DFT results

Compound, Space group, Functional, Result
In2SbP, I-42d, r²SCAN+rVV10, atomic volume 30 A^3/atom
MnZr₂Se₄, #12, Boltzmann equation in r²SCAN, wave-like tunneling fraction of the lattice thermal conductivity at 300 K from the Boltzmann transport equation with r2SCAN 4.59 %; mean fractional phonon linewidth ⟨Γ/ω⟩ at T = 300 K from r²SCAN 1.8 %